RbCdGeAs2 (space group P-1), (001) surface, 12.2 Å thick film / HSE06 hybrid DFT / mean distance to the nearest neighbour: 2.681 Å / distance between the film's outermost nuclei: 12.19 Å / shortest distance between two atoms: 2.312 Å
GaSnTe (space group R-3m), free-standing 2D crystal, 2-layer stack / r2SCAN+D3(BJ) / mean distance to the nearest neighbour: 2.650 Å / height between the outermost atoms: 20.71 Å / mean spacing of the layers: 12.08 Å
GdRuO4 (space group P21/c), (001) surface, 7.2 Å film / DFT (PBEsol) (remark: not the ground state; doubtful) / mean distance to the nearest neighbour: 1.945 Å / distance between the film's outermost nuclei: 6.482 Å / shortest distance between two atoms: 1.814 Å
SmOF (space group Pnma), (010) surface, 5.6 Å film / DFT (PBEsol) / mean distance to the nearest neighbour: 2.234 Å / distance between the film's outermost nuclei: 3.934 Å / shortest distance between two atoms: 2.168 Å
ZrRh5In4 (space group P4/mmm), (110) surface, 6.9 Å film / r2SCAN meta-GGA / mean distance to the nearest neighbour: 2.716 Å / distance between the film's outermost nuclei: 4.983 Å / shortest distance between two atoms: 2.640 Å
CaCoGa4 (space group Pmma), (001) surface, 20.3 Å thick film / r2SCAN meta-GGA / mean distance to the nearest neighbour: 2.518 Å / distance between the film's outermost nuclei: 18.74 Å / shortest distance between two atoms: 2.281 Å
Mg4YCu2 (space group R-3m), (10-11) surface, 8.1 Å thick film / r2SCAN meta-GGA / mean distance to the nearest neighbour: 2.688 Å / distance between the film's outermost nuclei: 7.410 Å / shortest distance between two atoms: 2.601 Å
Zr4PdAg (space group P4/mmm), (101) surface, 12.6 Å film / r2SCAN meta-GGA / mean distance to the nearest neighbour: 2.896 Å / distance between the film's outermost nuclei: 11.43 Å / shortest distance between two atoms: 2.755 Å
Sr4CaTe5 (space group I4/mmm), (110) surface, 9.8 Å film / HSE06 hybrid DFT / mean distance to the nearest neighbour: 3.249 Å / distance between the film's outermost nuclei: 6.796 Å / shortest distance between two atoms: 3.088 Å
Al2GeO5 (space group Cmcm), (001) surface, 9.4 Å thick film / HSE06 hybrid DFT / mean distance to the nearest neighbour: 1.776 Å / distance between the film's outermost nuclei: 7.617 Å / shortest distance between two atoms: 1.694 Å
AgCu3 (space group P4/mmm), (110) surface, 5.7 Å thick film / r2SCAN meta-GGA / mean distance to the nearest neighbour: 2.504 Å / distance between the film's outermost nuclei: 4.062 Å / shortest distance between two atoms: 2.395 Å
Co3AgCu3 (space group R3m), (11-20) surface, 5.1 Å thick film / r2SCAN meta-GGA / mean distance to the nearest neighbour: 2.411 Å / distance between the film's outermost nuclei: 4.557 Å / shortest distance between two atoms: 2.302 Å
NaLi2Sb (space group Fm-3m), (110) surface, 12.0 Å thick film / HSE06 hybrid DFT / mean distance to the nearest neighbour: 2.854 Å / distance between the film's outermost nuclei: 9.856 Å / shortest distance between two atoms: 2.750 Å
MgCu5 (space group R32), (10-10) surface, 3.9 Å thick film / r2SCAN meta-GGA / mean distance to the nearest neighbour: 2.448 Å / distance between the film's outermost nuclei: 3.185 Å / shortest distance between two atoms: 2.355 Å
NbZnGa (space group P4/nmm), (100) surface, 5.5 Å thick film / r2SCAN meta-GGA / mean distance to the nearest neighbour: 2.568 Å / distance between the film's outermost nuclei: 4.368 Å / shortest distance between two atoms: 2.469 Å
Pd5CuGa6 (space group Cmmm), (010) surface, 13.0 Å thick film / r2SCAN meta-GGA / mean distance to the nearest neighbour: 2.600 Å / distance between the film's outermost nuclei: 11.15 Å / shortest distance between two atoms: 2.557 Å
rock-salt zinc oxide (space group Fm-3m), (110) surface, 4.5 Å thick film / r2SCAN meta-GGA / mean distance to the nearest neighbour: 2.086 Å / distance between the film's outermost nuclei: 2.897 Å / shortest distance between two atoms: 2.077 Å
Zr2NiGe2 (space group C2/m), (001) surface, 8.5 Å thick film / r2SCAN meta-GGA / mean distance to the nearest neighbour: 2.533 Å / distance between the film's outermost nuclei: 6.805 Å / shortest distance between two atoms: 2.323 Å
LaScIn (space group P4/nmm), (100) surface, 9.4 Å thick film / r2SCAN meta-GGA / mean distance to the nearest neighbour: 3.026 Å / distance between the film's outermost nuclei: 7.117 Å / shortest distance between two atoms: 2.873 Å
MoPd8 (space group I4/mmm), (110) surface, 17.4 Å thick film / r2SCAN meta-GGA / mean distance to the nearest neighbour: 2.692 Å / distance between the film's outermost nuclei: 15.53 Å / shortest distance between two atoms: 2.655 Å
Sn3Se3S (space group P2_1/m), free-standing 2D crystal, 1 ML / r2SCAN+rVV10 / mean distance to the nearest neighbour: 2.642 Å / height between the outermost atoms: 7.404 Å / lattice constant a: 3.856 Å / lattice constant b: 10.80 Å
CrPd2Au6 (space group C2/m), (100) surface, 11.5 Å thick film / r2SCAN meta-GGA (remark: not the ground state) / mean distance to the nearest neighbour: 2.765 Å / distance between the film's outermost nuclei: 10.39 Å / shortest distance between two atoms: 2.684 Å
ZrTiN (space group Pmn2_1), (100) surface, 4.7 Å thick film / r2SCAN meta-GGA / mean distance to the nearest neighbour: 2.021 Å / distance between the film's outermost nuclei: 3.096 Å / shortest distance between two atoms: 1.925 Å
Ge9C (space group R3m), (11-20) surface, 7.8 Å film / r2SCAN meta-GGA / mean distance to the nearest neighbour: 2.302 Å / distance between the film's outermost nuclei: 6.915 Å / shortest distance between two atoms: 1.891 Å